GAM gives a Ga dopant on a Si site (GaSi) in HfWSi (Pnma, no. 62) (substitution level 1/8) (remark: doubtful: it includes the strain energy of another functional's geometry) an energy of substitution of 1.49 eV. HSE06 gives a C dopant on a N site (CN) (site 1 of 3) in YSc3In2N6 (C2, no. 5) (substitution level 1/18) an energy of substitution of 3.98 eV. HSE06 predicts that an In dopant on a Zn site (InZn) in SrPtZn (P6_3/mmc, no. 194) (substitution level 1/8) (remark: doubtful: it includes the strain energy of another functional's geometry) has an energy of substitution of 0.08 eV. r2SCAN predicts that a Cu dopant on an Au site (CuAu) in A15 Ta3Au (substitution level 1/8) has an energy of substitution of 0.47 eV. SOGGA11 gives a Ni dopant on an Al site (NiAl) (site 1 of 3) in Ca2Pt3CuAl4 (C222, no. 21) (substitution level 1/12) (remark: doubtful: it includes the strain energy of another functional's geometry) an energy of substitution of 1.42 eV. PBEsol predicts that a Zr dopant on a Ta site (Zr_Ta) in TaVPd6 (P4/mmm, no. 123) (substitution level 1/4) has an energy of substitution of -1.48 eV. r2SCAN gives a Cd dopant on a Zn site (CdZn) (14-fold site) in Cu4Zn8Sn (C2/m, no. 12) (substitution level 1/16) an energy of substitution of 0.26 eV. r2SCAN+D3(BJ)-ATM gives a Ga dopant on a Tl site (GaTl) in K2TlInO4 (P2/m, no. 10) (substitution level 1/6) an energy of substitution of -2.55 eV. PET-OMat-S (machine-learned potential) gives a Mg dopant on a Zn site (MgZn) in Ba4AgZn (P4/mmm, no. 123) (substitution level 1/4) an energy of substitution of 0.46 eV. MACE-MPA-0+D3(BJ) (machine-learned potential) gives I substituting for S (3-fold site) in LaCuS2 (P21/c) (1 in 16) an energy of substitution of 0.76 eV. r2SCAN+rVV10 gives Mn substituting for Ni in MgNi2Sb (Fm-3m) (1 in 16) an energy of substitution of 0.51 eV. MS-PBEl predicts that Ge substituting for Al (next to 2 Al, 4 B and 8 Ru) in Ru4Al3B2 (P4/mmm) (1 in 12) (remark: doubtful: it includes the strain energy of another functional's geometry) has an energy of substitution of 2.22 eV.